1. free-standing HfO<sub>2</sub> slab (parent phase: monoclinic P21/c, orientation: (011), cation layers: 4), uncovered surfaces: r²SCAN+rVV10 (remark: not checked against measurements) mean cation Bader charge in cation layer 1 (counted from the surface, mean of both faces) 2.58 e, mean cation Bader charge in cation layer 2 (counted from the surface, mean of both faces) 2.63 e